Calculated properties

Ta2WReS8 in Pmm2
functional: rev-vdW-DF2
D(E) averaged from about 0.4 eV below to about 0.4 eV above EF: 0.218 states/eV per atom

ordered Ge₀.₅Si₀.₅O₂ in C222₁, no. 20, neutral silicon vacancy, periodic cell with 24 atoms
functional: DFT-PBEsol
net spin magnetisation per cell: 4 μB
maximum local spin moment: 0.797 μB

Zr₃CN₂ in P3̄m1, no. 164
functional: SevenNet-0 (machine-learned potential)
remark: without LO-TO splitting
top zone-centre optical mode: 530 cm^-1

wurtzite GaN in P63mc, neutral Ga-on-N antisite, under +0.75% of biaxial strain in the (0001) plane, 36-atom cell
functional: DFT-PBE
remark: doubtful
maximum local spin moment: 0.206 μB

Ti₂Zn₃Rh₃ in Fmmm, no. 69
functional: DFT-PBEsol
mean atomic volume: 14 A^3/atom

KTaO3 in Pm-3m
functional: DFT (LDA)
theoretical maximum gap around the Fermi energy: 2.024 eV
theoretical HOMO-LUMO energy gap ΔEHL: 2.024 eV
measured: band gap = 3.5 eV (n-type)

NbWS₄ in Cm, no. 8
functional: PBE+D3(BJ)
cell parameter a: 11.92 Å
lattice parameter b: 3.231 Å
cell parameter along the c axis: 5.612 Å
crystal density: 6.303 g/cm3
mean distance to the closest neighbouring atom: 2.417 Å
interaxial angle β in the conventional cell: 99.05 °

InGaAl₄As₆ in P2, no. 3, sulfur dopant on an arsenic site (next to 4 Al), 1 of 12 replaced
functional: DFT-PBEsol
remark: doubtful
net spin magnetisation per cell: 0.167 μB
maximum local spin moment: 0.007 μB

orthorhombic platinum silicide in Pnma, no. 62
functional: LDA (VWN)
D(E) averaged from about 0.4 eV below to about 0.4 eV above EF: 0.236 states/eV per atom

ordered Sn₀.₂Si₀.₈ in C2/m, no. 12
functional: GFN1-xTB (tight binding)
mean atomic volume: 24 A^3/atom

In₂AlP₂As(112̄0) surface in P3m1, no. 156, 4.2 Å thick
functional: RPBE
theoretical minimum direct energy gap: 2.128 eV

ordered Mg₀.₅Zn₀.₅O in R3̄m, no. 166, -1.6% in-plane biaxial strain, (0001)-oriented (pseudocubic {111})
functional: DFT-PBEsol
theoretical maximum gap around the Fermi energy: 2.440 eV
theoretical HOMO-LUMO energy gap ΔEHL: 2.440 eV
measured: Mg0.5Zn0.5O (alloy): band gap = 4.5 eV (film)